rhombohedral hafnium zinc nitride (Hf2ZnN) in R-3m | PBEsol (remark: without LO-TO splitting) | highest zone-center phonon frequency: 545 cm-1
hexagonal NiZn2Al6 intermetallic in P-62m | MACE-MPA-0 (machine-learned potential) (remark: without LO-TO splitting) | highest zone-center phonon frequency: 291 cm-1
HgZn2S2Se in P3m1 | PBEsol (remark: without LO-TO splitting) | highest zone-center phonon frequency: 323 cm-1
monoclinic niobium tin sulfide (Nb2Sn3S10) in C2/m | rVV10 (remark: without LO-TO splitting) | highest zone-center phonon frequency: 393 cm-1
orthorhombic Fe5Ir intermetallic in Cmmm | SevenNet-l3i5 (machine-learned potential) (remark: without LO-TO splitting) | highest zone-center phonon frequency: 322 cm-1
Mg4LaIr2 in P42/mnm | PET-OMat-S (machine-learned potential) (remark: without LO-TO splitting) | highest zone-center phonon frequency: 334 cm-1
tetragonal silver copper tin selenide (Ag2CuSnSe4) in I-42m | PBEsol (remark: without LO-TO splitting) | highest zone-center phonon frequency: 209 cm-1
hexagonal Ti7Ni3 intermetallic in P6_3mc | SevenNet-l3i5 (machine-learned potential) (remark: without LO-TO splitting) | highest zone-center phonon frequency: 263 cm-1
tetragonal Sc2ZnAl intermetallic in P4/mmm | PET-MAD-S 1.6 (machine-learned potential) (remark: without LO-TO splitting) | highest zone-center phonon frequency: 283 cm-1
NiAgSe3 in C2/m | MACE-MPA-0 (machine-learned potential) (remark: without LO-TO splitting) | highest zone-center phonon frequency: 204 cm-1
tetragonal TaPd5Zn4 intermetallic in P4/mmm | PBEsol (remark: without LO-TO splitting) | highest zone-center phonon frequency: 216 cm-1
Ti4C2PSe in P-6m2 | PBEsol (remark: without LO-TO splitting) | highest zone-center phonon frequency: 597 cm-1
rhombohedral V3Cr4 intermetallic in R3m | SevenNet-l3i5 (machine-learned potential) (remark: without LO-TO splitting) | highest zone-center phonon frequency: 317 cm-1
tetragonal MnFe4Ni5 intermetallic in P4/m | MEAM (force field) (remark: without LO-TO splitting) | highest zone-center phonon frequency: 270 cm-1
monoclinic SrCaAg intermetallic in C2/m | PBEsol (remark: without LO-TO splitting) | highest zone-center phonon frequency: 171 cm-1
tetragonal SrCa2Al intermetallic in P4/mmm | PBEsol (remark: without LO-TO splitting) | highest zone-center phonon frequency: 208 cm-1
cubic Y2FeGa6 intermetallic in Fm-3m | PBEsol (remark: without LO-TO splitting) | highest zone-center phonon frequency: 268 cm-1
trigonal Sr2Ag6Sn intermetallic in P-3m1 | PBEsol (remark: without LO-TO splitting) | highest zone-center phonon frequency: 160 cm-1
Ba4AuAg2 in C2/m | PET-OMAD-S (machine-learned potential) (remark: without LO-TO splitting) | highest zone-center phonon frequency: 101 cm-1
tetragonal BaAuNiSn2 intermetallic in P4/nmm | SevenNet-l3i5 (machine-learned potential) (remark: without LO-TO splitting) | highest zone-center phonon frequency: 150 cm-1
rhombohedral Pt3Cu4 intermetallic in R3m | MEAM (force field) (remark: without LO-TO splitting) | highest zone-center phonon frequency: 210 cm-1
trigonal lithium gallium lead oxide (LiGaPb2O6) in P-31m | MACE-MPA-0 (machine-learned potential) (remark: without LO-TO splitting) | highest zone-center phonon frequency: 587 cm-1
triclinic La6CN2 in P-1 | PBEsol (remark: without LO-TO splitting) | highest zone-center phonon frequency: 378 cm-1
monoclinic Ag8Cu intermetallic in C2/m | EAM (force field) (remark: without LO-TO splitting) | highest zone-center phonon frequency: 181 cm-1
Sc3CF3 in R-3 | rVV10 (remark: without LO-TO splitting) | highest zone-center phonon frequency: 570 cm-1
rhombohedral yttrium palladium boride (Y2Pd6B) in R-3m | PET-MAD-S 1.6 (machine-learned potential) (remark: doubtful; without LO-TO splitting) | highest zone-center phonon frequency: 497 cm-1
orthorhombic iron cobalt silicide (Fe2Co5Si) in Pbam | PBEsol (remark: without LO-TO splitting) | highest zone-center phonon frequency: 407 cm-1
tetragonal Nb6MoRu intermetallic in I4/mmm | PBEsol (remark: without LO-TO splitting) | highest zone-center phonon frequency: 252 cm-1
tetragonal MgAg2SiTe4 in I-42m | PET-OMAD-S (machine-learned potential) (remark: without LO-TO splitting) | highest zone-center phonon frequency: 347 cm-1
monoclinic strontium hafnium bismuth oxide (Sr2HfBiO6) in P2_1/c | PBEsol (remark: without LO-TO splitting) | highest zone-center phonon frequency: 679 cm-1
tetragonal HfCo2Al5 intermetallic in I4/mmm | PBEsol (remark: without LO-TO splitting) | highest zone-center phonon frequency: 386 cm-1
tetragonal IrPt4Pd3 intermetallic in I4/mmm | PBEsol (remark: without LO-TO splitting) | highest zone-center phonon frequency: 217 cm-1